r2SCAN+rVV10 run on amorphous SiO2 surface carrying 4.1 × 10¹⁴ OH/cm², band of the symmetric C-H stretch of CH3 bonded to Si (3 modes per cell) at the reacting site after the step O-H* + SiMe3(OEt) → O-SiMe3* + EtOH, supercell cross-section 1.5 nm² (remark: not checked against measurements; one small patch, and a learned potential made the glass; the product may have lower forms) finished: out-of-plane IR intensity per cell = 3.0 km/mol